DFT results

Q: What does DFT (PBEsol) give for a film, in (100) orientation, of LaTi₂Ga₄ (roughly 14 angstroms thick, using the ordered phase's crystallographic axes, outermost gallium atoms replaced by indium)?
A: The ⟨d_NN⟩ is 2.748 angstrom, the z_max − z_min of the atomic positions is 13.44 angstrom and the substituent–host NN distance in the slab is 2.895 angstrom.

Q: What does optB88-vdW give for the (101) surface of Hf2Rh2Au (P4/mbm) (10.3 Å film) (remark: doubtful)?
A: The density of electronic states g(E) within roughly 0.2 eV on either side of the Fermi level is 0.634 states/eV per atom.

Task: estimate the HSE06 hybrid DFT result for Nb4Co5NiAl2 (Amm2).
Answer: theoretical VBM–CBM gap 0.00 eV

Q: What does HSE06 hybrid DFT give for neutral antimony on the arsenic site (site 4 of 5) in monoclinic Al₈PAs₅Sb₂ (Pm, No. 6) (48-atom supercell, elemental reference states) (remark: doubtful: it includes the strain energy of another functional's geometry)?
A: The defect formation enthalpy ΔH_f is 0.80 eV.

Q: What does r2SCAN meta-GGA give for Cd4ZnSeTe4 (I-4m2)?
A: The theoretical largest eigenvalue gap in the neighborhood of the Fermi level is 1.101 eV and the theoretical HOMO-LUMO energy gap ΔE_HL is 1.101 eV.

Task: estimate the mBEEF result for orthorhombic Sr₂MgAu₄In₃ (C222, No. 21).
Answer: density of electronic states g(E) within roughly 0.4 eV on either side of the Fermi level 0.470 states/eV per atom

Task: estimate the r2SCAN meta-GGA result for orthorhombic PtCo₃ (Fmmm, No. 69).
Answer: bulk modulus K 205 GPa

Task: estimate the HSE06+D3(BJ) result for a freestanding sheet of monoclinic ScHfTe₄ (P2/m, No. 10) (number of layers: 3).
Answer: WF 5.82 eV

Task: estimate the DFT (PBEsol) result for tetragonal Ca₂Ru₄B₂Sn₃Si (I4mm, No. 107).
Answer: theoretical VBM–CBM gap 0.00 eV

Task: estimate the HSE06 hybrid DFT result for a lead substitutional on antimony in a sheet of SbSeO (1 out of 10).
Answer: theoretical largest eigenvalue gap in the neighborhood of the Fermi level 1.766 eV and theoretical HOMO-LUMO energy gap ΔE_HL 0.000 eV

Task: estimate the PET-MAD-S 1.6 (machine-learned potential) result for tetragonal Zr₄NbPd₃(110) (P4/mmm, No. 123) (film thickness 4.8 Å).
Answer: surface formation energy 1.64 J/m²

Q: What does DFT (PBEsol) give for trigonal SrMgZn₂Si₂(112̄0) (P3̄m1, No. 164) (film thickness 6.3 Å)?
A: The WF is 4.10 eV.

Task: estimate the HSE06 hybrid DFT result for a neutral zinc vacancy in monoclinic Y₃Zn₄Ga₄ (C2/m, No. 12) (33-atom simulation cell).
Answer: density of electronic states g(E) within roughly 0.4 eV on either side of the Fermi level 0.284 states/eV per atom

Q: What does HSE06 hybrid DFT give for hexagonal LaPdHg(101̄0) (P6̄2m, No. 189) (film thickness 13.4 Å)?
A: The theoretical VBM–CBM gap is 0.00 eV.

Q: What does DFT (PBEsol) give for Pb substituting for Sb (site 1 of 2) in Sc8BiSb5 (I-4) (1 in 10)?
A: The density of electronic states g(E) within roughly 0.4 eV on either side of the Fermi level is 0.938 states/eV per atom.

Task: estimate the rVV10 result for a neutral Rb vacancy in RbO8 (P4/mmm) (36-atom cell, O-rich).
Answer: defect formation enthalpy ΔH_f -0.81 eV

Q: What does mTASK give for a carbon substitutional on oxygen (6-fold site) in trigonal Ba₃SrNb₂O₉ (P3̄m1, No. 164) (1 out of 18)?
A: The theoretical largest eigenvalue gap in the neighborhood of the Fermi level is 1.462 eV and the theoretical HOMO-LUMO energy gap ΔE_HL is 1.462 eV.

Task: estimate the r2SCAN+SOC result for tetragonal Y₂IrIn(110) (P4/mmm, No. 123) (film thickness 12.1 Å) (remark: doubtful: it includes the strain energy of another functional's geometry).
Answer: surface formation energy 1.07 J/m²

Q: What does HSE06 hybrid DFT give for a film, in (100) orientation, of RhPd₄Ni₄ (ca. 8 Å thick, in the ordered crystal's own setting)?
A: The density of electronic states g(E) within roughly 0.2 eV on either side of the Fermi level is 0.230 states/eV per atom, the spin polarisation of the electronic states near the Fermi level is -4.83 % and the max. atomic spin moment m_s is 1.359 μB.

Task: estimate the PET-OMat-S (machine-learned potential) result for orthorhombic La₂RhSn₄(110) (Amm2, No. 38) (film thickness 4.8 Å).
Answer: surface formation energy 0.77 J/m²

Task: estimate the TM result for orthorhombic Mg₂YNi(110) (Cmcm, No. 63) (film thickness 11.1 Å).
Answer: WF 3.57 eV

Task: estimate the r2SCAN meta-GGA result for a neutral Ba vacancy (site 1 of 2) in Ba3ScHf2O9 (P-3m1) (30-atom cell).
Answer: avg. 1NN radial relaxation around the defect (+ outward, − inward) 0.048 angstrom and greatest distance moved by any host atom 0.096 angstrom

Q: What does DFT (PBEsol) give for monoclinic LaInZnSe₃ (P2₁/m, No. 11)?
A: The Hill shear modulus is 16.59 GPa, the Young's modulus (Voigt–Reuss–Hill average) is 41.06 GPa, the highest Γ-point phonon frequency of the simulation cell is 216.0 1/cm, the ν_VRH is 0.238, the polycrystalline longitudinal sound velocity is 3.003 km s⁻¹ and the transverse elastic wave velocity in the polycrystal is 1.761 km s⁻¹.

Task: estimate the OFR2 result for hexagonal Ti₂RhPtGa₂ (P6̄m2, No. 187).
Answer: density of electronic states g(E) within roughly 0.4 eV on either side of the Fermi level 0.611 states/eV per atom